Task: estimate the DFT-PBEsol result for the Na2Li2PbSb2 (0001) surface [R-3m] (d_slab = 8.4 Å).
Answer: γ_surf 0.22 J/m²